DFT results

- In₇O₃₂RuV₈ in No. 12: DFT-HSE06 calculated band gap 2.16 eV
- In₂IrLa in No. 63: DFT-r2SCAN volume 23.4 Å³ per atom
- AgBaFTe in No. 129: HSE06 with spin-orbit coupling where it matters, averaged at 300 K, over all directions mean hole mass in HSE06 0.58 mₑ
- Bi₈CaLu₇O₃₂ in No. 1: B3LYP density 9.08 g/cm³
- Nb₅O₁₅Sr₄ (40-1) in No. 12: DFT-r2SCAN adsorption energy of whole H2 in r2SCAN -0.30 eV
- As₂CdGeRb in No. 2: DFT-r2SCAN energy of formation -0.41 eV per atom
- MgFe2O4 in Fd-3m, (100) surface, slab: large: RPBE adsorption energy of NH3 by RPBE -0.60 eV
- Li₂N₅Ta₃ (20-1) in No. 12: DFT-r2SCAN work function 3.23 eV